* cadmium zinc sulfide (CdZn2S3) (space group P31m, no. 157), (10-10) surface plane, film thickness 17.5 Å: r²SCAN EA 3.74 eV
* Ba-Ca-Pt compound BaCaPt (space group P4/nmm, no. 129), (100) surface plane, film thickness 7.1 Å: HSE06 density of states within about 0.2 eV of the Fermi energy 0.219 states/eV per atom
* HoCo2Si2 (space group I4/mmm), (100) surface, 3.8 Å film: r²SCAN (remark: doubtful) workfunction 4.22 eV
* D019 Ir3Mo, Y dopant on a Mo site, substituted fraction x = 1/6: PBEsol+SOC density of states within about 0.4 eV of the Fermi energy 0.563 states/eV per atom
* TiNi2CuAl2 (space group Amm2), neutral Al vacancy (next to 4 Al, 2 Cu, 6 Ni and 2 Ti), 24-atom cell, from the pure elements: PBEsol defect formation enthalpy ΔH_f 2.18 eV
* indium gallium arsenide (InGaAs2) (space group P4/mmm, no. 123): r²SCAN density of states within about 0.4 eV of the Fermi energy 0.478 states/eV per atom, Voigt–Reuss–Hill shear modulus 36.64 GPa, E_Hill 94.78 GPa, enthalpy of mixing ΔH_mix from the Fm-3m end members InAs and GaAs 42.21 meV/atom, ν_H 0.293, polycrystalline longitudinal elastic wave velocity v_l 4.365 km/s
* barium calcium indium antimonide (Ba2CaIn2Sb4) (space group C2/m, no. 12), neutral Sb vacancy (7-fold site), 36-atom simulation cell: HSE12s density of states within about 0.4 eV of the Fermi energy 0.189 states/eV per atom
* tetragonal strontium hafnium oxide (space group I4/mcm, no. 140), Mg dopant on a Hf site, substituted fraction x = 1/8: HSE06 calculated widest gap in the density of states around E_F 5.175 eV, calculated E_gap (HOMO-LUMO) 0.000 eV, total magnetization of the cell 2 μ_B, maximum site-projected spin moment 0.326 μ_B [experimental value: undoped SrHfO3 (cubic perovskite, Pm-3m): band gap = 6.1 eV]
* BaSrCa2Sb2O (space group I4mm), As substituting for O, 1 in 5: r²SCAN unit-cell parameter a 4.920 angstrom, c lattice constant 17.61 angstrom, average distance from the impurity site to the 5 nearest atoms 2.758 angstrom, lattice volume change on a per-atom basis 4.114 %
* Sc-Ni-Zn compound ScNi2Zn (space group P4/mmm, no. 123), (110) surface plane, film thickness 8.8 Å: HSE06 workfunction 3.97 eV
* Mg2GeSi2O8 (space group C2/m, no. 12): rigid-ion Morse (force field) lowest zone-center optical phonon frequency (negative if imaginary) 99.18 cm-1
* barium palladium silicide (BaPdSi3) (space group I4mm, no. 107), (100) surface plane, film thickness 6.6 Å: PBEsol+DMFT largest paramagnetic-state d-shell local moment at long times 0.000 μ_B, largest instantaneous d-shell moment m_inst 0.691 μ_B, quasiparticle mass enhancement factor m*/m_b 1.002
* RuCu3Al8 (space group Pm-3m), Cd substituting for Al, 1 in 32: PBEsol density of states within about 0.4 eV of the Fermi energy 0.384 states/eV per atom
* Ti-W-Fe compound Ti3WFe2 (space group P4/mmm, no. 123): PBEsol density of states within about 0.4 eV of the Fermi energy 0.685 states/eV per atom
* Ag-Cu-In compound Ag4CuIn (space group P3m1, no. 156), (11-20) surface plane, film thickness 4.4 Å: PBEsol (remark: doubtful) workfunction 4.51 eV
* Hf2Mn3Ge (space group R-3m), neutral Hf vacancy, 24-atom cell: PBEsol+DMFT largest paramagnetic-state d-shell local moment at long times 0.955 μ_B, largest instantaneous d-shell moment m_inst 2.235 μ_B
* C14 Ir2Mg(10-10) slab, film thickness 4.5 Å: optPBE-vdW workfunction 4.41 eV
* MnS2 (space group Pm), neutral S vacancy (site 2 of 4), 24-atom cell: rVV10 (remark: doubtful: the cells may differ in a second way, such as a distortion that only some of them made, so their differences needn't come from the stated change) average displacement of first-nearest-neighbor atoms away from the defect site 0.381 angstrom, maximum atomic displacement in the host lattice 0.455 angstrom
* Ta-Nb-V-W compound TaNbVW9 (space group Imm2, no. 44): PET-MAD-S 1.6 (machine-learned potential) Voigt–Reuss–Hill shear modulus 105.0 GPa, E_Hill 270.1 GPa, ω_max(Γ) of the simulation cell 240.2 cm-1, enthalpy of mixing ΔH_mix from the Immm end members NbV2W9 and Ta2NbW9 2.310 meV/atom, ν_H 0.287, polycrystalline longitudinal elastic wave velocity v_l 4.535 km/s
* rhombohedral lanthanum aluminum oxide (space group R-3c, no. 167), Ti dopant on a La site, substituted fraction x = 1/8: r²SCAN (remark: doubtful: the run may have ended in a false, metastable or unconverged electronic or spin state) maximum site-projected spin moment 0.822 μ_B
* MoPd3 (space group I4/mmm), (100) surface, 7.7 Å film: r²SCAN mean nearest-neighbor separation 2.621 angstrom, height difference between the highest and lowest nuclei in the film 5.843 angstrom, shortest interatomic distance d_min 2.582 angstrom
* Sc3Cu6Ga5 (space group C2/m), neutral Sc interstitial, 28-atom cell, from the pure elements: r²SCAN+SOC (remark: doubtful: it includes the strain energy of another functional's geometry) defect formation enthalpy ΔH_f 1.02 eV
* Ge2O3 (space group R-3, no. 148), two-dimensional structure, 2 ML: r²SCAN+rVV10 mean nearest-neighbor separation 1.904 angstrom, thickness d from the bottommost to the topmost atom 10.65 angstrom, average interlayer spacing 6.559 angstrom
* WCo3 (space group I4/mmm), (100) surface, 7.1 Å film: r²SCAN (remark: doubtful) density of states within about 0.2 eV of the Fermi energy 0.664 states/eV per atom, degree of spin polarisation around E_F -30.55 %, maximum site-projected spin moment 1.939 μ_B